Simulation summary

| Crystal | Symmetry | System | Theory | Result |
|---|---|---|---|---|
| monoclinic HfZrSn2S8 | C2/m | Br atom occupying a S lattice site (next to 1 Hf, 1 Sn and 1 Zr), 1/32 substitution | r2SCAN meta-GGA | lattice parameter along the a axis 12.90 angstrom; lattice constant b 7.361 angstrom; c lattice constant 7.372 angstrom; mean dopant-site bond length (CN = 3) 2.903 angstrom; ΔV_atom/V_atom 1.223 % |
| Pd8Ge | I4/mmm | neutral Pd vacancy (next to 1 Ge and 11 Pd), 27-atom cell, Pd-rich | DFT (PBEsol) | defect formation energy 1.48 eV |